First-principles data

Aluminum-site zinc in aluminium trichloride (AlCl3) (C2/m, #12) (under -1.5% of biaxial strain in the (001) plane, 12.5% Zn) was studied in PBE+D3(BJ), where its calculated max. energy gap near EF equals 4.928 eV and its calculated highest occupied to lowest unoccupied eigenvalue gap equals 0.000 eV.
Within PBEsol, a neutral hafnium vacancy in KLiHfN2 (Pmm2, #25) (30-atom cell) is found to have a calculated max. energy gap near EF of 1.703 eV and a calculated highest occupied to lowest unoccupied eigenvalue gap of 0.000 eV.
In the lab, AgIO3 (Pca21) shows a band gap of 3.4 eV (approximate value). silver(I) iodate (AgIO3) (P63, #173) was studied in r2SCAN (remark: doubtful), where its calculated max. energy gap near EF equals 2.611 eV and its calculated highest occupied to lowest unoccupied eigenvalue gap equals 2.611 eV.
Oxygen-site chlorine (site 2 of 2) in SrCaTi2O6 (I-42m, #121) (8.33% Cl) was studied in PBEsol (remark: doubtful: the moment doesn't fit the electron count, so bands are partly filled on this k-mesh), where its calculated max. energy gap near EF equals 2.245 eV and its calculated highest occupied to lowest unoccupied eigenvalue gap equals 0.000 eV.
Within PBE0@PBE, KH2PO3S (Cm, #8) is found to have a calculated max. energy gap near EF of 6.797 eV and a calculated highest occupied to lowest unoccupied eigenvalue gap of 6.797 eV.
Nitrogen-site selenium (next to 1 Al, 1 Ga and 2 In) in InGa2Al3N6 (Pm, #6) (1 in 12) was studied in vdW-DF-cx, where its calculated max. energy gap near EF equals 0.712 eV and its calculated highest occupied to lowest unoccupied eigenvalue gap equals 0.000 eV.
A neutral Si vacancy (site 2 of 2) in GeSi3O8 (C2) (24-atom cell) was studied in PBE0@PBE (remark: doubtful), where its calculated max. energy gap near EF equals 2.783 eV.
Within PBEsol0, GeSi2N4 (Pm, #6) is found to have a calculated max. energy gap near EF of 5.949 eV and a calculated highest occupied to lowest unoccupied eigenvalue gap of 5.949 eV.
Measurements on undoped GaN (zincblende, F-43m) find a band gap of 3.3 eV (0 K). Within PBE, nitrogen-site carbon in zinc-blende gallium mononitride (1 in 16) is found to have a calculated max. energy gap near EF of 1.444 eV and a calculated highest occupied to lowest unoccupied eigenvalue gap of 0.000 eV.
Experimentally, undoped InGaZnO4 (phase not stated) has a band gap of 3.4 eV. Zinc-site magnesium in indium gallium zinc oxide (InGaZnO4) (R3m, #160) (1 in 7) was studied in HSE06@PBE, where its calculated max. energy gap near EF equals 2.987 eV and its calculated highest occupied to lowest unoccupied eigenvalue gap equals 2.987 eV.
Within PBEsol, a neutral hafnium vacancy (site 1 of 2) in Hf2ZrTiO8 (Pm, #6) (24-atom cell) is found to have a calculated max. energy gap near EF of 2.103 eV and a calculated highest occupied to lowest unoccupied eigenvalue gap of 0.000 eV.
Measurements on Mg2SiO4 (forsterite, Pnma) find a band gap of 8.7 eV (300 K, normal-incidence specular reflectance). dimagnesium silicate (Mg2SiO4) (I41/amd, #141) was studied in PBE0, where its calculated max. energy gap near EF equals 7.673 eV and its calculated highest occupied to lowest unoccupied eigenvalue gap equals 7.673 eV.